{"compound": "ZrO2(-111) (monoclinic, hydroxylated, bridging OH at 4.5 nm⁻²)", "system": "surface Zr atom (bonded to 6 O, and to N of the adsorbate; 1.3 Å below the adsorbate-free surface's top heavy atom) beside intact adsorbed SiMe2(NMe2)2, areal coverage of 0.75 per square nanometer", "method": "PBEsol ΔSCF on r²SCAN+rVV10 geometries", "remark": "its lab check passed, but had no case like this; a bond of the surface opens; less sure for a transition metal in a compound", "ΔEB(Zr 3d5/2) relative to the substrate line [eV]": 0.17}